{"formula": "β-Si₃N₄", "case": "Tc_Si, charge +2, spin 1/2, about Cs symmetry", "xc": "PBEsol on HSE06 geometries", "summed spin population Σρ(N) [electrons]": 0.33, "summed spin population Σρ(Si) [electrons]": 0.07, "summed spin population Σρ(Tc) [electrons]": 0.60}